{"formula": "CdZn₃SiO₆", "sg": "R3m, rhombohedral", "xc": "GGA-PBEsol", "harmonic average of the effective mass of holes over crystal directions [m_0]": 0.414}
{"formula": "Rb₂K₂BeP₂", "sg": "R3m, rhombohedral", "xc": "GGA-PBEsol", "harmonic average of the effective mass of holes over crystal directions [m_0]": 2.020, "shear modulus (VRH average) [GPa]": 8.07, "Young's modulus (Voigt–Reuss–Hill average) [GPa]": 21.04, "Γ-point frequency of the computational cell's topmost phonon branch [cm⁻¹]": 853.0, "Rb₄BeP₂–K₄BeP₂ mixing energy (R3̄m endmembers as reference) [meV/atom]": 5.654, "Voigt-Reuss-Hill Poisson ratio ν_VRH": 0.303}
{"formula": "ordered PbS₀.₂₅Se₀.₂₅Te₀.₅", "sg": "R3̄m, rhombohedral", "xc": "LDA", "remark": "doubtful: the gap is so narrow that the bands may be inverted", "harmonic average of the effective mass of holes over crystal directions [m_0]": 0.075}
{"formula": "BeZn2CdSeTe3", "sg": "Pm", "xc": "AM05+U", "harmonic average of the effective mass of holes over crystal directions [m_0]": 0.261, "BeZn₃SeTe₃–BeCd₃SeTe₃ mixing energy (Amm2 endmembers as reference) [meV/atom]": 14.50}
{"formula": "NaInGeO₄", "sg": "I4̄, tetragonal", "xc": "MS-PBEl", "remark": "doubtful", "harmonic average of the effective mass of holes over crystal directions [m_0]": 6.226}
{"formula": "P₂Se₃", "sg": "P3̄m1, trigonal", "xc": "r2SCAN+D3(BJ)", "remark": "doubtful: the gap is so narrow that the bands may be inverted", "harmonic average of the effective mass of holes over crystal directions [m_0]": 0.329}
{"formula": "Sr₃STe₂", "sg": "P3̄m1, trigonal", "xc": "r²SCAN", "harmonic average of the effective mass of holes over crystal directions [m_0]": 0.441}
{"formula": "NaHgPS4", "sg": "I-4", "xc": "mTASK", "remark": "doubtful", "harmonic average of the effective mass of holes over crystal directions [m_0]": 1.946}